{"formula": "Co4Al5Si", "sg": "C2/m", "case": "(010) surface, 7.9 Å film", "xc": "r2SCAN-L", "density of states within about 0.2 eV of the Fermi energy [states/eV per atom]": 0.700}
{"formula": "Pd-Ni compound Pd2Ni", "sg": "I4/mmm", "case": "(100) face, 6.8 Å film", "xc": "DFT-LDA", "density of states within about 0.2 eV of the Fermi energy [states/eV per atom]": 1.920, "electron spin polarization in an energy window around EF [%]": -64.53, "maximum site-projected spin moment [Bohr magnetons]": 0.923}
{"formula": "barium ruthenium phosphide (BaRuP)", "sg": "P4/nmm", "case": "(100) face, 4.0 Å film", "xc": "DFT (PBEsol)", "remark": "doubtful", "density of states within about 0.2 eV of the Fermi energy [states/eV per atom]": 1.137}
{"formula": "tungsten molybdenum silicide (WMoSi2)", "sg": "P4mm", "xc": "HSE06 hybrid DFT", "density of states within about 0.2 eV of the Fermi energy [states/eV per atom]": 0.256, "average electron speed at the Fermi level [10⁵ m/s]": 4.659}
{"formula": "Mg-La-Co compound MgLa2Co2", "sg": "Immm", "case": "(010) face, 8.6 Å film", "xc": "r2SCAN meta-GGA", "density of states within about 0.2 eV of the Fermi energy [states/eV per atom]": 1.106}
{"formula": "Cu-Ga-Al compound Cu8GaAl2", "sg": "P-1", "case": "(100) face, 7.1 Å film", "xc": "DFT (PBEsol)", "remark": "doubtful", "density of states within about 0.2 eV of the Fermi energy [states/eV per atom]": 0.389}
{"formula": "Hf-In compound Hf2In5", "sg": "P4/mbm", "case": "(100) face, 15.3 Å film", "xc": "WC", "density of states within about 0.2 eV of the Fermi energy [states/eV per atom]": 0.738}
{"formula": "scandium sulfide (Sc3S2)", "sg": "R-3c", "case": "(0001) face, 5.8 Å film", "xc": "r2SCAN meta-GGA", "density of states within about 0.2 eV of the Fermi energy [states/eV per atom]": 1.080}
{"formula": "Nb-Sn compound NbSn2", "sg": "I4/mmm", "case": "(001) face, 4.6 Å film", "xc": "r2SCAN meta-GGA", "density of states within about 0.2 eV of the Fermi energy [states/eV per atom]": 0.956}
{"formula": "strontium nickel silicide (SrNiSi3)", "sg": "I4mm", "case": "(100) face, 12.4 Å film", "xc": "DFT (PBEsol)", "remark": "doubtful", "density of states within about 0.2 eV of the Fermi energy [states/eV per atom]": 0.345}
{"formula": "zirconium titanium vanadium nitride (Zr3TiVN5)", "sg": "Imm2", "case": "(010) face, 4.4 Å film", "xc": "DFT (PBEsol)", "remark": "not the ground state", "density of states within about 0.2 eV of the Fermi energy [states/eV per atom]": 0.573, "electron spin polarization in an energy window around EF [%]": 14.17, "maximum site-projected spin moment [Bohr magnetons]": 0.797}
{"formula": "Mg-Sc-Pd compound Mg2Sc3Pd4", "case": "film, in (0001) orientation,, about 9 Å thick (on the ordered crystal's own axes), with Y for the outermost Sc", "xc": "HSE06 hybrid DFT", "density of states within about 0.2 eV of the Fermi energy [states/eV per atom]": 0.566}
{"formula": "Y-Ag-Zn compound Y4AgZn", "sg": "P4/mmm", "case": "(101) face, 10.2 Å film", "xc": "DFT (PBEsol)", "density of states within about 0.2 eV of the Fermi energy [states/eV per atom]": 1.374}
{"formula": "tin selenide (Sn5Se6)", "sg": "C2/m", "case": "(010) face, 12.3 Å film", "xc": "DFT-LDA", "density of states within about 0.2 eV of the Fermi energy [states/eV per atom]": 0.268}
{"formula": "Sr-Y-Ga compound SrYGa4", "sg": "I-4m2", "xc": "mBEEF", "density of states within about 0.2 eV of the Fermi energy [states/eV per atom]": 0.555}
{"formula": "Au-Ag-Zn compound AuAg6Zn2", "case": "film, in (110) orientation,, about 11 Å thick (on the ordered crystal's own axes)", "xc": "DFT (PBEsol)", "density of states within about 0.2 eV of the Fermi energy [states/eV per atom]": 0.233}